Relaxed structures from a DFT study of interstitial H near the interface of Al2O3 on In0.5Ga0.5As(110)

They can include metastable forms and reference structures, such as a clean host or a free molecule. Learned potentials proposed many of the starting structures, and made any amorphous part.

A periodic cell (Al60As54Ga30H5In24O90, charge -1), relaxed in r2SCAN:
263
Lattice="11.849 0 0 0 12.4576 0 0.4713 -0.3127 30.4117" pbc="T T T"
As 1.619 4.11 0.189
As 1.653 8.185 0.203
As 7.388 8.215 0.178
As 1.632 12.401 0.332
Ga 9.151 1.852 0.635
As 7.873 4.075 0.577
Ga 3.096 6.125 0.564
Ga 8.951 6.415 0.623
Ga 8.956 10.006 0.705
Ga 2.732 10.263 0.833
As 7.766 12.254 0.809
Ga 2.748 2.086 0.871
H 8.558 12.262 2.099
In 0.253 4.091 2.409
In 0.302 8.18 2.446
In 6.079 8.167 2.467
In 0.199 12.306 2.526
As 4.46 2.078 2.635
In 6.126 4.12 2.589
As 10.461 6.164 2.562
As 4.431 10.223 2.607
As 10.463 10.198 2.637
As 10.525 1.981 2.655
As 4.453 6.127 2.651
In 5.864 12.37 2.698
As 1.72 4.087 4.625
Ga 9.06 6.158 4.636
As 1.763 8.188 4.639
As 7.652 8.207 4.591
Ga 3.086 2.019 4.712
Ga 9.028 1.977 4.663
As 7.697 4.07 4.68
Ga 3.149 6.126 4.716
Ga 3.104 10.27 4.7
Ga 9.016 10.277 4.652
As 1.759 12.358 4.652
As 7.624 12.365 4.675
As 10.385 1.981 6.744
In 0.129 4.064 6.699
As 10.388 6.144 6.73
In 0.133 8.219 6.687
In 6.082 8.204 6.698
As 4.489 10.287 6.736
As 10.386 10.301 6.71
In 0.145 12.374 6.712
As 4.466 1.999 6.774
In 6.088 4.062 6.758
As 4.484 6.13 6.778
In 6.068 12.381 6.785
As 1.731 -0.079 8.799
Ga 3.083 2.008 8.837
Ga 9.037 1.994 8.838
As 1.71 4.074 8.799
As 7.674 4.066 8.845
Ga 3.083 6.147 8.806
Ga 9.035 6.148 8.817
As 1.72 8.227 8.775
As 7.675 8.222 8.783
Ga 3.095 10.298 8.775
Ga 9.03 10.306 8.78
As 7.667 -0.075 8.851
As 4.467 6.14 10.844
As 4.487 10.302 10.802
As 10.373 10.312 10.842
In 6.046 -0.054 10.919
In 11.985 -0.069 10.882
As 4.443 2.006 10.916
As 10.374 2.003 10.934
In 6.065 4.066 10.921
In 11.987 4.065 10.902
As 10.392 6.148 10.9
In 6.061 8.212 10.852
In 11.985 8.236 10.868
Ga 8.921 10.336 12.846
As 1.761 -0.101 12.942
Ga 3.117 6.153 12.899
As 1.764 8.238 12.915
As 7.621 8.214 12.95
Ga 3.161 10.307 12.868
As 7.595 -0.03 13.021
Ga 3.118 1.989 13.025
Ga 8.985 2.014 13.019
As 1.766 4.073 12.961
As 7.616 4.097 13.037
Ga 9.004 6.158 12.968
As 10.267 10.277 14.849
In 11.848 -0.119 14.882
In 11.947 8.313 14.946
As 4.586 10.382 14.868
In 12.019 4.083 15.028
As 4.378 6.155 15.007
As 10.423 6.163 15.009
In 6.004 8.201 15.035
As 4.465 2.006 15.149
As 10.435 2.03 15.054
In 6.02 4.092 15.159
In 6.229 -0.007 15.309
Ga 2.608 6.454 16.718
Ga 3.034 10.324 16.73
As 1.636 -0.08 16.899
Ga 8.889 10.257 16.895
Ga 2.815 2.043 17.008
As 7.904 3.812 17.027
Ga 8.992 6.006 17.019
As 1.391 8.505 17.141
As 7.553 8.056 17.16
As 1.483 4.257 17.284
As 7.792 -0.041 17.438
Ga 9.632 1.712 17.427
H 3.992 10.473 17.982
H 7.089 4.037 18.287
O 10.292 9.99 18.255
O 3.524 6.62 18.378
O 10.731 2.899 18.631
O 10.586 0.518 18.894
O 3.394 1.462 18.859
O 9.943 5.545 18.873
Al 11.412 4.547 19.082
O 4.87 4.1 19.167
Al 10.969 11.339 19.161
Al 2.127 0.144 19.268
Al 3.656 5.286 19.51
Al 3.806 7.853 19.6
Al 6.987 8.43 19.613
O 5.125 9.017 19.557
Al 9.688 9.118 19.698
O 7.99 9.869 19.664
O 0.775 11.192 19.687
O 8.709 7.673 19.85
Al 11.275 1.802 19.956
Al 3.964 2.686 19.998
O 6.215 11.588 20.049
O 0.775 5.86 20.219
Al 8.904 6.034 20.227
O 1.165 1.326 20.299
O 5.889 2.286 20.335
O 2.644 4.028 20.262
O 2.264 8.441 20.347
Al 4.828 10.611 20.305
O 3.183 11.314 20.25
Al 6.182 4.001 20.384
O 7.233 5.423 20.508
Al 1.856 10.162 20.549
O 4.398 6.525 20.604
O 11.238 8.617 20.629
O 10.023 10.797 20.709
Al 8.046 11.206 20.725
Al 6.296 0.692 20.76
O 11.429 3.805 20.807
Al 0.744 7.473 20.85
O 8.044 0.517 21.014
Al 1.36 4.547 21.41
O 6.63 7.929 21.389
O 10.732 1.136 21.6
Al 5.865 6.292 21.622
O 3.541 2.083 21.669
O 9.796 5.981 21.787
Al 1.859 1.758 21.859
O 5.295 4.462 21.866
O 8.903 3.144 22.042
Al 11.121 10.01 21.95
O 5.293 0.433 22.137
Al 9.043 1.441 22.089
Al 10.225 4.251 22.114
O 4.959 10.193 22.072
O 1.135 10.035 22.152
O 7.723 10.497 22.362
Al 6.427 9.258 22.531
O 1.139 3.136 22.616
O 0.462 7.114 22.638
O 2.421 5.409 22.663
Al 4.756 1.952 23.041
Al 10.533 7.186 22.964
Al 11.446 0.47 23.086
O 1.399 0.559 23.116
Al 4.099 4.985 23.23
O 5.126 6.484 23.213
O 10.368 8.924 23.15
Al 4.714 11.594 23.24
O 10.958 11.296 23.282
H 7.543 4.801 23.54
O 8.8 0.551 23.627
O 11.075 4.489 23.627
O 2.8 8.144 23.727
Al 1.944 9.68 23.698
Al 1.824 6.624 23.844
Al 7.923 11.445 23.893
O 6.312 2.051 24.031
O 4.109 3.392 24.015
O 6.121 8.661 24.134
O 3.291 10.754 24.134
O 4.015 0.71 24.185
Al 12.14 3.063 24.249
O 6.218 11.662 24.198
O 10.976 1.664 24.289
Al 4.42 7.62 24.361
Al 7.165 3.563 24.453
Al 2.313 0.885 24.648
O 9.972 6.749 24.585
Al 10.672 10.075 24.576
O 3.491 6.045 24.936
O 0.661 9.725 24.884
O 8.828 10.342 24.921
Al 9.297 1.421 25.179
O 1.771 2.43 25.167
Al 11.094 5.382 25.211
Al 5.935 0.59 25.333
O 0.765 6.439 25.306
O 8.585 3.081 25.441
O 6 4.286 25.631
Al 4.52 3.27 25.746
O 11.851 3.884 25.822
O 7.693 0.487 25.945
Al 6.456 8.486 25.866
Al 3.314 11.073 25.908
O 2.073 -0.132 26.038
O 4.702 8.272 26.04
O 7.379 6.915 26.1
Al 9.146 7.007 26.143
O 4.917 11.537 26.321
O 10.726 10.306 26.358
O 5.113 1.768 26.459
Al 1.461 3.428 26.74
O 3.189 4.039 26.727
O 10.095 5.653 26.746
Al 3.697 5.77 26.72
Al 0.618 9.96 26.743
Al 8.932 10.109 26.738
O 9.985 1.519 26.821
Al 6.593 5.439 26.849
O 2.478 9.804 26.816
O 7.083 9.798 26.87
Al 1.076 6.819 27.058
Al 8.889 3.143 27.243
O 9.355 8.362 27.248
O 2.749 7.103 27.39
O 5.166 5.981 27.538
O 12.077 8.291 27.536
Al 3.668 8.629 27.483
Al 7.917 0.359 27.708
O 0.935 1.967 27.744
Al 5.74 10.735 27.678
Al 1.753 0.322 27.811
O 7.635 4.39 27.802
O 0.78 5.238 27.798
O 0.472 11.472 27.927
O 9.047 11.469 27.947
Al 4.954 1.167 28.174
Al 11.069 1.908 28.15
O 6.298 -0.15 28.323
O 3.376 0.529 28.317
O 7.99 1.992 28.311
Al 10.938 5.177 28.267
O 10.338 3.527 28.352
O 4.709 9.595 28.458
Al 10.603 8.235 28.569
Al 10.7 11.484 28.741
Al 6.951 3.228 29.094
O 5.4 2.513 29.166
O 10.528 6.569 29.299
O 10.684 0.738 29.425
O 10.55 9.803 29.448
H 4.703 5.787 29.911

A periodic cell (Al60As54Ga30H5In24O90, charge -1), relaxed in r2SCAN:
263
Lattice="11.849 0 0 0 12.4576 0 0.4713 -0.3127 30.4117" pbc="T T T"
As 1.638 4.128 0.151
As 1.667 8.244 0.161
As 7.434 8.242 0.166
As 1.676 12.451 0.302
Ga 3.1 6.169 0.441
As 7.896 4.127 0.456
Ga 9.155 1.88 0.629
Ga 8.995 6.438 0.616
Ga 8.997 10.021 0.716
Ga 2.775 10.308 0.793
As 7.796 12.27 0.814
Ga 2.788 2.128 0.865
H 8.596 12.291 2.099
In 0.287 4.125 2.386
In 0.325 8.213 2.42
In 6.116 8.203 2.441
In 6.169 4.16 2.491
As 4.483 6.161 2.526
In 0.219 12.351 2.489
As 10.543 2.026 2.631
As 4.502 2.117 2.614
As 10.492 6.192 2.553
As 10.498 10.234 2.638
As 4.458 10.253 2.577
In 5.891 12.398 2.684
Ga 9.049 2.014 4.637
As 1.751 4.114 4.595
As 7.712 4.105 4.613
Ga 3.182 6.152 4.622
Ga 9.085 6.186 4.618
As 1.794 8.214 4.598
As 7.679 8.238 4.57
Ga 9.042 10.31 4.646
As 1.784 12.393 4.614
Ga 3.119 2.05 4.689
Ga 3.125 10.302 4.665
As 7.649 12.397 4.66
In 0.17 -0.051 6.682
As 10.409 2.014 6.709
In 0.158 4.096 6.675
In 6.112 4.094 6.704
As 4.505 6.159 6.702
As 10.411 6.171 6.707
In 0.161 8.243 6.652
In 6.103 8.233 6.674
As 4.51 10.318 6.7
As 10.415 10.329 6.694
In 6.091 -0.048 6.768
As 4.491 2.028 6.752
Ga 3.109 6.174 8.747
As 1.743 8.252 8.739
Ga 3.117 10.325 8.741
As 1.752 -0.052 8.771
As 7.691 -0.048 8.829
Ga 3.107 2.035 8.819
Ga 9.059 2.024 8.802
As 1.735 4.102 8.773
As 7.691 4.092 8.797
Ga 9.055 6.173 8.794
As 7.697 8.248 8.757
Ga 9.054 10.333 8.764
As 4.487 6.166 10.791
In 6.084 8.237 10.83
In 12.005 8.259 10.836
As 4.508 10.327 10.766
As 10.396 10.336 10.824
In 6.066 -0.028 10.899
In 12.006 -0.043 10.86
As 4.461 2.031 10.902
As 10.398 2.031 10.888
In 6.083 4.092 10.88
In 12.011 4.092 10.882
As 10.41 6.172 10.875
Ga 3.176 10.33 12.829
Ga 8.945 10.364 12.835
As 1.776 -0.08 12.922
As 1.783 4.098 12.944
Ga 3.136 6.175 12.85
As 7.644 8.241 12.929
As 1.78 8.26 12.882
As 7.617 -0.002 12.997
Ga 3.133 2.011 13.021
Ga 9.011 2.039 12.972
As 7.635 4.117 12.995
Ga 9.025 6.181 12.951
As 10.282 10.306 14.846
As 4.594 10.415 14.825
In 11.874 -0.095 14.877
As 4.41 6.176 14.948
In 11.967 8.343 14.924
As 10.459 2.056 14.994
In 12.053 4.106 15.034
As 10.446 6.185 14.992
In 6.014 8.237 15.007
In 6.023 4.088 15.106
As 4.455 2.013 15.163
In 6.241 0.017 15.284
Ga 2.638 6.472 16.654
Ga 3.061 10.382 16.709
As 1.62 -0.049 16.93
Ga 8.901 10.291 16.898
Ga 2.793 2.075 17.05
As 7.911 3.826 16.976
Ga 8.992 6.025 16.987
As 7.564 8.083 17.133
As 1.438 8.535 17.102
As 1.504 4.3 17.301
As 7.793 -0.008 17.419
Ga 9.64 1.75 17.359
H 4.052 10.561 17.916
H 7.087 4.025 18.233
O 3.578 6.616 18.305
O 10.276 10.031 18.276
O 10.884 2.851 18.449
O 9.894 5.553 18.831
O 10.436 0.533 19.012
O 3.349 1.457 18.96
Al 11.297 4.494 19.14
O 4.874 4.042 19.169
Al 10.911 11.372 19.231
Al 2.063 0.144 19.326
Al 3.674 5.261 19.407
O 5.064 9.024 19.499
Al 3.772 7.832 19.567
Al 6.948 8.459 19.562
Al 9.674 9.123 19.702
O 7.97 9.886 19.653
O 0.732 11.211 19.722
O 8.685 7.683 19.868
Al 11.146 1.853 19.989
Al 3.939 2.688 20.073
O 6.19 11.572 20.097
Al 8.861 6.027 20.19
O 3.147 11.245 20.238
O 1.078 1.366 20.328
O 2.654 4.076 20.264
O 0.558 5.663 20.327
O 2.196 8.357 20.274
Al 4.803 10.572 20.345
O 5.859 2.272 20.432
Al 6.157 3.984 20.395
O 7.213 5.385 20.446
Al 1.809 10.086 20.5
O 4.351 6.477 20.563
O 11.234 8.591 20.596
O 10.775 3.603 20.731
Al 6.23 0.662 20.836
O 9.999 10.754 20.763
Al 8.01 11.178 20.775
Al 0.661 7.374 20.901
O 7.978 0.501 21.129
O 6.521 7.923 21.275
Al 1.542 4.679 21.527
Al 5.818 6.301 21.578
O 10.659 1.128 21.681
O 3.496 2.221 21.804
Al 1.799 1.848 21.859
O 5.381 4.478 21.922
O 9.566 5.929 21.852
Al 11.146 9.917 21.961
O 5.137 0.407 22.149
O 1.159 9.991 22.137
O 4.994 10.129 22.094
Al 9.005 1.335 22.238
Al 10.049 4.241 22.208
O 7.719 10.425 22.395
O 0.967 3.243 22.5
O 8.681 3.065 22.586
O 0.71 7.031 22.594
Al 6.473 9.126 22.571
O 2.612 5.332 22.756
Al 11.48 0.398 23.081
O 1.42 0.612 23.096
Al 4.758 1.952 23.139
Al 9.552 7.322 23.077
H 8.026 7.78 23.114
O 5.186 6.552 23.208
O 10.437 8.846 23.176
Al 4.726 11.524 23.248
O 11.014 11.223 23.298
Al 4.268 4.994 23.351
O 8.855 0.371 23.715
O 10.938 4.449 23.678
Al 1.962 9.653 23.686
Al 1.895 6.624 23.836
O 2.873 8.17 23.822
O 6.417 1.927 23.961
Al 7.917 11.309 23.95
Al 7.614 3.224 24.086
O 3.28 10.786 24.129
Al 12.046 3.061 24.241
O 4.347 3.44 24.215
O 5.994 8.757 24.241
O 6.224 11.643 24.202
O 4.044 0.751 24.308
O 11.025 1.551 24.328
Al 4.469 7.628 24.41
O 7.131 4.772 24.569
Al 10.721 9.996 24.588
Al 2.311 0.917 24.656
O 9.902 6.765 24.703
O 3.519 6.049 24.912
O 0.705 9.7 24.903
O 8.842 10.207 24.965
O 1.725 2.476 25.093
Al 11.092 5.437 25.198
Al 5.982 0.578 25.336
Al 9.426 1.184 25.253
O 0.825 6.399 25.331
O 8.75 2.825 25.389
O 11.762 3.873 25.824
Al 6.493 8.483 25.929
Al 3.329 11.1 25.901
O 2.078 -0.119 26.045
O 7.732 0.352 25.998
Al 4.499 3.327 25.979
Al 6.926 5.227 26.204
O 7.416 6.966 26.223
O 4.81 7.988 26.217
Al 9.18 7.035 26.296
O 10.765 10.287 26.37
O 4.939 11.528 26.35
O 5.284 1.837 26.495
O 5.268 4.882 26.597
Al 3.707 5.68 26.622
Al 1.357 3.426 26.737
Al 0.664 9.934 26.743
O 3.025 4.013 26.777
O 10.145 5.676 26.811
O 2.546 9.767 26.789
Al 8.978 10.082 26.794
O 10.071 1.353 26.895
O 7.107 9.8 26.929
Al 1.137 6.756 27.084
Al 8.987 3.014 27.166
O 9.416 8.381 27.38
O 7.689 4.273 27.505
O 2.855 6.982 27.459
Al 3.687 8.594 27.518
O 12.163 8.257 27.556
O 0.954 1.941 27.745
Al 5.753 10.732 27.716
Al 1.797 0.317 27.83
Al 7.955 0.296 27.762
O 0.787 5.188 27.822
O 0.533 11.436 27.945
O 9.097 11.417 28.022
Al 5.029 1.177 28.195
Al 11.116 1.849 28.213
O 3.436 0.571 28.273
O 8.046 1.95 28.296
O 10.375 3.469 28.328
Al 10.954 5.139 28.299
O 6.322 -0.167 28.382
O 4.722 9.577 28.482
Al 10.716 8.222 28.639
Al 10.77 11.457 28.781
Al 7.004 3.269 28.929
O 5.458 2.565 29.135
O 10.602 6.546 29.349
O 10.75 0.697 29.494
O 10.658 9.791 29.511
H 4.614 5.856 29.65

A periodic cell (Al60As54Ga30H5In24O90, charge +1), relaxed in HSE06:
263
Lattice="11.849 0 0 0 12.4576 0 0.4713 -0.3127 30.4117" pbc="T T T"
As 1.654 4.14 0.129
As 1.634 8.247 0.173
As 7.364 8.266 0.179
As 1.635 0.001 0.303
As 7.833 4.139 0.465
Ga 3.103 6.205 0.469
Ga 9.079 1.901 0.683
Ga 8.904 6.468 0.679
Ga 8.95 10.026 0.736
Ga 2.731 10.315 0.83
As 7.743 12.281 0.82
Ga 2.764 2.115 0.877
H 8.56 12.283 2.1
In 0.236 4.141 2.351
In 0.288 8.228 2.435
In 6.114 4.175 2.522
In 6.063 8.222 2.47
In 0.177 12.368 2.496
As 10.508 2.041 2.642
As 4.464 2.125 2.628
As 4.443 6.176 2.564
As 10.454 6.208 2.56
As 10.464 10.249 2.64
As 4.415 10.269 2.607
In 5.848 12.408 2.704
As 1.697 4.127 4.57
As 7.67 4.115 4.625
Ga 9.043 6.197 4.639
As 1.745 8.227 4.616
As 7.637 8.25 4.582
As 1.734 12.403 4.62
As 7.609 -0.049 4.667
Ga 9.009 2.027 4.657
Ga 3.067 2.061 4.701
Ga 3.131 6.163 4.653
Ga 3.079 10.314 4.697
Ga 9.003 10.321 4.659
In 0.13 -0.045 6.694
As 10.38 2.023 6.718
In 0.121 4.105 6.668
In 6.069 4.103 6.718
As 4.469 6.168 6.722
As 10.381 6.18 6.719
In 6.064 8.242 6.69
In 0.12 8.254 6.673
As 4.478 10.326 6.723
As 10.381 10.338 6.706
In 6.051 -0.039 6.777
As 4.455 2.038 6.754
As 1.715 -0.047 8.779
As 7.65 -0.041 8.838
Ga 3.07 2.04 8.822
Ga 9.021 2.03 8.804
As 1.696 4.107 8.771
As 7.652 4.1 8.805
Ga 3.07 6.181 8.766
Ga 9.018 6.179 8.803
As 1.704 8.26 8.759
As 7.657 8.254 8.772
Ga 3.081 10.331 8.766
Ga 9.014 10.339 8.774
As 4.46 6.173 10.809
In 6.053 8.242 10.844
As 4.483 10.33 10.796
As 10.366 10.338 10.838
In 6.037 -0.027 10.91
In 11.975 -0.045 10.864
As 4.438 2.033 10.902
As 10.375 2.032 10.884
In 6.048 4.098 10.882
In 11.98 4.096 10.881
As 10.387 6.176 10.883
In 11.974 8.266 10.854
Ga 8.914 10.36 12.845
As 1.748 -0.08 12.93
Ga 8.978 2.04 12.946
As 1.763 4.1 12.945
Ga 3.106 6.185 12.863
Ga 8.997 6.181 12.947
As 7.61 8.236 12.949
As 1.752 8.268 12.905
Ga 3.157 10.332 12.863
As 7.586 -0.005 13.014
Ga 3.107 2.008 13.008
As 7.602 4.119 12.999
In 11.844 -0.103 14.868
As 10.459 2.066 14.945
In 11.959 8.338 14.948
As 10.271 10.295 14.857
As 4.586 10.402 14.877
In 12.042 4.119 15.025
As 4.373 6.173 14.98
As 10.438 6.188 14.99
In 5.998 8.222 15.03
In 5.978 4.091 15.087
As 4.448 1.998 15.151
In 6.237 0.003 15.308
Ga 2.621 6.467 16.704
Ga 3.041 10.326 16.746
As 1.607 -0.089 16.92
Ga 8.928 10.28 16.92
Ga 2.794 2.031 17.013
As 7.879 3.873 16.958
Ga 8.999 6.053 16.98
Ga 9.519 1.839 17.221
As 7.564 8.085 17.166
As 1.395 8.502 17.159
As 1.482 4.262 17.325
As 7.818 0.003 17.443
H 4.002 10.47 18.014
H 7.139 3.989 18.28
O 10.318 9.96 18.295
O 10.746 2.781 18.44
O 3.592 6.628 18.358
O 3.391 1.438 18.902
O 9.939 5.517 18.855
Al 11.293 4.392 19.028
O 10.463 0.441 19.076
O 4.937 4.066 19.144
Al 10.979 11.312 19.205
Al 2.094 0.13 19.28
Al 3.737 5.269 19.428
Al 3.843 7.834 19.601
Al 7.021 8.42 19.609
O 5.151 8.999 19.587
Al 9.717 9.083 19.727
O 8.025 9.846 19.691
O 0.784 11.161 19.736
Al 11.169 1.787 19.934
O 8.737 7.642 19.904
Al 4.002 2.666 19.992
O 6.257 11.552 20.062
O 2.74 4.05 20.245
O 1.107 1.349 20.272
Al 8.984 6.005 20.251
Al 4.842 10.602 20.299
O 3.191 11.277 20.259
O 5.928 2.282 20.377
Al 6.22 3.994 20.356
O 0.716 5.728 20.413
O 2.288 8.368 20.36
Al 1.882 10.106 20.538
O 7.319 5.367 20.558
O 4.451 6.483 20.598
Al 6.313 0.664 20.737
O 10.984 3.598 20.714
O 11.265 8.523 20.676
Al 8.093 11.184 20.748
O 10.049 10.713 20.765
Al 0.783 7.403 20.896
O 8.04 0.508 21.102
O 6.648 7.916 21.403
Al 1.596 4.597 21.468
Al 5.92 6.284 21.592
O 10.686 1.195 21.695
O 3.547 2.14 21.693
Al 1.853 1.779 21.796
O 5.411 4.452 21.898
O 9.816 5.901 21.873
Al 11.172 9.935 21.965
O 5.262 0.421 22.081
O 4.97 10.188 22.087
Al 9.031 1.372 22.206
Al 10.249 4.177 22.22
O 1.182 9.951 22.154
O 7.751 10.472 22.386
O 1.128 3.188 22.534
Al 6.442 9.259 22.525
O 8.763 3.115 22.593
O 2.576 5.435 22.684
O 0.558 7.083 22.713
O 1.42 0.494 22.967
Al 4.822 1.959 23
Al 10.622 7.144 22.987
Al 11.478 0.412 23.06
O 10.415 8.87 23.18
Al 4.762 11.602 23.22
Al 4.214 4.971 23.268
O 5.36 6.402 23.309
O 11.03 11.235 23.285
O 8.924 0.444 23.711
O 11.124 4.363 23.726
Al 1.983 9.653 23.703
O 2.926 8.163 23.768
O 6.44 1.979 23.907
Al 1.936 6.627 23.899
Al 7.958 11.377 23.933
Al 7.662 3.202 24.068
O 4.295 3.418 24.069
H 6.591 5.413 24.087
O 6.116 8.689 24.147
O 3.215 10.892 24.13
O 4.1 0.724 24.166
O 6.259 11.672 24.178
Al 0.468 2.973 24.31
O 11.175 1.54 24.378
Al 4.531 7.596 24.394
Al 2.351 0.551 24.488
O 7.115 4.792 24.64
O 10.117 6.694 24.609
Al 10.727 10.029 24.58
O 3.534 6.02 24.861
O 0.711 9.664 24.895
O 8.866 10.268 24.94
O 2.071 2.226 24.953
Al 9.505 1.258 25.237
Al 5.973 0.609 25.306
Al 11.236 5.321 25.26
O 8.801 2.91 25.367
O 0.89 6.399 25.383
Al 3.691 2.771 25.593
O 12.094 3.83 25.862
Al 6.549 8.51 25.873
O 2.057 -0.208 26.042
O 7.718 0.457 25.963
Al 3.334 11.034 25.973
O 7.543 7.002 26.061
Al 9.31 7.048 26.147
O 4.832 8.124 26.108
O 5.015 1.793 26.347
O 10.782 10.314 26.342
O 4.952 11.478 26.287
Al 6.923 5.338 26.4
Al 3.738 5.597 26.589
O 2.977 3.977 26.734
O 10.182 5.634 26.751
O 2.536 9.7 26.798
Al 0.661 9.945 26.751
Al 8.998 10.1 26.764
O 10.089 1.424 26.881
O 5.35 5.365 26.9
O 7.142 9.811 26.89
Al 1.173 6.819 27.134
Al 9.003 3.016 27.18
Al 1.313 3.661 27.276
O 9.459 8.376 27.273
O 2.898 6.95 27.402
O 7.744 4.28 27.514
Al 3.739 8.551 27.494
O 12.15 8.279 27.567
Al 7.93 0.32 27.728
Al 5.77 10.726 27.674
Al 1.765 0.297 27.845
O 0.952 1.957 27.818
O 0.734 5.276 27.936
O 0.502 11.437 27.948
O 9.091 11.455 27.961
Al 4.967 1.195 28.092
O 3.412 0.511 28.228
O 6.292 -0.139 28.29
Al 11.099 1.84 28.253
O 8.055 1.964 28.286
O 10.417 3.496 28.312
Al 10.853 5.206 28.347
O 4.757 9.562 28.433
Al 10.673 8.254 28.621
Al 10.734 11.468 28.791
Al 6.978 3.264 28.92
O 5.442 2.548 29.035
O 10.51 6.606 29.332
O 10.707 0.689 29.496
O 10.588 9.806 29.485
H 4.639 5.898 29.712
